Computed values

| Compound | Symmetry | System | Theory | Result |
|---|---|---|---|---|
| GaAl3AsSb3 | Amm2 | neutral gallium monovacancy (V(Ga)), cell size N_atoms = 32 | PBEsol | calculated width of the largest electronic gap close to E_F 0.235 eV; calculated energy separation between the highest filled and lowest empty states 0.000 eV |
| InAl3P3Sb | Pm | - | MACE-MPA-0+D3(BJ) (machine-learned potential) | modulus of rigidity (Hill average) 33.04 GPa; VRH Young's modulus 87.46 GPa; highest phonon frequency at q = 0 for the cell used in the calculation 432.4 cm-1; ν_H 0.323; Vickers hardness (empirical model) 4.990 GPa; longitudinal sound velocity v_l (polycrystalline) 5.890 km/s |